Simulation summary

Q: What does PET-OMat-S (machine-learned potential) give for tetragonal YMnCoGe2 (I-4m2)?
A: The wavenumber of the lowest-lying optical phonon at the Brillouin zone centre (negative if imaginary) is 105.5 1/cm.

Q: What does MACE-MPA-0 (machine-learned potential) give for rhombohedral Al4BAs4Sb (R3m)?
A: The wavenumber of the lowest-lying optical phonon at the Brillouin zone centre (negative if imaginary) is 45.25 1/cm.

Q: What does GGA-PBEsol give for orthorhombic LiUFe4As4 (Cmmm)?
A: The wavenumber of the lowest-lying optical phonon at the Brillouin zone centre (negative if imaginary) is 45.42 1/cm.

Q: What does EAM (force field) give for tetragonal Pt2AgCu2 (I4mm)?
A: The wavenumber of the lowest-lying optical phonon at the Brillouin zone centre (negative if imaginary) is 73.46 1/cm.

Q: What does PET-OMat-S (machine-learned potential) give for WRu6Ti5 (Cmmm)?
A: The wavenumber of the lowest-lying optical phonon at the Brillouin zone centre (negative if imaginary) is 116.1 1/cm.

Q: What does HSE06+D3 give for rhombohedral CH6BF4N3 (R3m) (under an applied pressure of 3 GPa)?
A: The wavenumber of the lowest-lying optical phonon at the Brillouin zone centre (negative if imaginary) is 54.59 1/cm.

Q: What does PET-OMAD-S (machine-learned potential) give for orthorhombic YZn2Al (Cmcm)?
A: The wavenumber of the lowest-lying optical phonon at the Brillouin zone centre (negative if imaginary) is 81.47 1/cm.

Task: estimate the SOGGA result for Co2WSi3 (P-4m2).
Answer: wavenumber of the lowest-lying optical phonon at the Brillouin zone centre (negative if imaginary) 196.1 1/cm